Simulation summary

Crystal & Symmetry & Case & Theory & Remark & Result \\
\hline
clean Ir(111) & - & band of the antisymmetric deformation of CH3 bonded to C (4 modes per cell) at the reacting site after the step ZnEt2 → ZnEt* + Et*, 1.0 nm² cell & rev-vdW-DF2 & such values missed their lab check in r2SCAN+rVV10; the product may have lower forms & intensity-weighted harmonic frequency ΣI_iω_i/ΣI_i 1415 cm⁻¹ \\
zinc-blende GaSb & - & Fe$_\text{i}$ & r2SCAN+rVV10 & a lower state may be missing & unpaired-spin count for q = +1 3; unpaired-spin count for q = 0 2; Fe local moment for q = +1 (PAW sphere) 2.84 μ_B; Fe local moment for q = 0 (PAW sphere) 2.37 μ_B \\
cubic BeTe & F-43m & in tension along [100], other stresses relaxed & RPBE & past the first instability in r2SCAN & true stress in tension at 30% strain 19.4 GPa; true stress in tension at 32.5% strain 20.3 GPa; true stress in tension at 35% strain 21.0 GPa; true stress in tension at 37.5% strain 21.6 GPa; true stress in tension at 40% strain 22.0 GPa; true stress in tension at 42.5% strain 22.2 GPa \\
4H-SiC & P63mc & Al on Si's site next to B on Si's site, in its lowest form at each charge & HSE06 hybrid DFT & not checked against measurements & (0/-1) charge transition level above the VBM at -1.5% hydrostatic volume change 0.454 eV; (0/-1) charge transition level above the VBM at +1.5% hydrostatic volume change 0.445 eV; Fermi level above E$_V$ at which the stable charge state changes between 0 and -1, with +2% biaxial strain in the (001) plane 0.316 eV; thermodynamic transition level (0/-1) relative to the valence band maximum, uniaxial stress along [100] giving -1% strain, energetically preferred orientation 0.380 eV; thermodynamic transition level (0/-1) relative to the valence band maximum, uniaxial stress along [100] giving +1% strain, energetically preferred orientation 0.380 eV \\